Calculated properties

TaV2Ni6Hg3 (Cmmm) by DFT-LDA → density of electronic states g(E) within roughly 0.4 eV on either side of the Fermi level 0.980 states/eV per atom
cesium silver selenide CsAgSe (Cmcm, #63) by DFT (PBEsol) → Debye characteristic temperature from elastic data 111.7 K
AgAlSiTe₄ (I-4, #82), +2.4% [001] uniaxial strain by LAK → V/N 33.2 Å³ per atom
Ga₂Al₄Sb₃As₃ (P3m1, #156) by DFT-LDA → calculated Eg (direct) 0.318 eV
intermetallic ZrRuCoGa (F-43m, #216) by PET-OMat-S (machine-learned potential) → incompressibility 179 GPa
ordered Ba₀.₂₅Sr₀.₇₅O₂ (Fmmm, #69), -2% [001] uniaxial strain by DFT (PBEsol) → V/N 15.4 Å³ per atom
intermetallic Fe₂Pt₃Pd₇ (C2/m, #12) by DFT (PBEsol) (remark: without LO-TO splitting) → highest phonon wavenumber at q = 0 (without LO–TO splitting) 236 cm-1
yttrium germanide YGe₂ (I4₁/amd, #141), (001) in-plane biaxial strain of +2% by r2SCAN meta-GGA → density of electronic states g(E) within roughly 0.2 eV on either side of the Fermi level 0.317 states/eV per atom, energy relative to the unstrained structure 7.787 meV atom⁻¹, mean in-plane normal stress in the tension-positive convention 2.780 GPa
Au₂Bi₂ZrO₄Se₂ (I4/mmm, #139) by rev-vdW-DF2 → heat of formation -1.38 eV/atom
SrMoF6 (C2/m) by r2SCAN meta-GGA → magnetization M 0.25 μB per atom
FeCoPd6 (P4/mmm) by PET-OMat-S (machine-learned potential) → lowest q = 0 optical phonon frequency ν_opt (minus sign if imaginary) 93.61 cm-1
Ba2TiSnO6 (Fm-3m), -2.25% biaxial strain in the (001) plane, other dimensions held by DFT (PBEsol) → energy relative to the unstrained structure 18.78 meV atom⁻¹, mean in-plane normal stress in the tension-positive convention -10.28 GPa
Fe5Co2Ni5 (C2/m) by HSE06 hybrid DFT (remark: doubtful: it includes the strain energy of another functional's geometry) → heat of formation -0.12 eV/atom
intermetallic Fe₂Pt₃Ni₂ (R3m, #160) by PBEsol+DMFT → calculated electronic band gap 0.00 eV
calcium cobalt ruthenium germanide CaCoRuGe₂ (F222, #22), I-4m2 site ordering by DFT (PBEsol) → density of electronic states g(E) within roughly 0.4 eV on either side of the Fermi level 0.582 states/eV per atom
Sr2CaBr6 (C2/m) by r²SCAN+D3(BJ) → V/N 33.9 Å³ per atom
Zr4Ta2SiC4 (C2/m) by r2SCAN meta-GGA → minimum first-shell coordination distance d_min of Si 2.400 Å, distance from silicon to the furthest atom in its first coordination sphere 2.533 Å
KNiO₆I (P312, #149) by LC-ωPBE → calculated electronic band gap 8.53 eV
Nb3P2 (P4/mbm) by WC → calculated electronic band gap 0.00 eV
InGa4Al2Sb7 (R3m), -3% biaxial strain in the (0001) plane by HSE06 hybrid DFT → calculated Eg (direct) 0.737 eV
SrCaO4 (C2) by DFT (PBEsol) → low-frequency dielectric constant 8.9
MnCu3Zn4 (P4/mmm), -0.75% biaxial strain in the (100) plane by r2SCAN meta-GGA → density of electronic states g(E) within roughly 0.2 eV on either side of the Fermi level 0.302 states/eV per atom, DOS spin polarization near EF -15.37 %, largest atomic spin magnetic moment 3.753 Bohr magnetons
RuNi2Al3 (P-3m1) by HSE06 hybrid DFT → V/N 12.3 Å³ per atom
Ge₃Sn₂SeTe₄ (Imm2, #44) by r2SCAN meta-GGA → V/N 29.1 Å³ per atom